Computed values

| Crystal | Case | Theory | Remark | Stable charge state at the a-InGaZnO$_{4}$ VBM [e] | q(E$_{F}$ = E$_{CBM}$), a-InGaZnO$_{4}$ [e] |
|---|---|---|---|---|---|
| oxygen vacancy near the a-SiO$_{2}$/a-InGaZnO$_{4}$ interface (model 2) | 1.8 Å into the amorphous SiO2 from interface 2 | TASK | one site in one model; shallow levels aren't counted | 2 | 0.00 |
| an O vacancy with added NH near the interface of amorphous Al2O3 on amorphous InGaZnO4 | 0.4 Å into the amorphous Al2O3 from interface 2 | HSE06 | one site in one model; shallow levels aren't counted; the passivant doesn't stay bonded at the defect; includes a wider rearrangement of the stack; a charge that is stable in HSE06 wasn't tried in r2SCAN | 4 | 0.00 |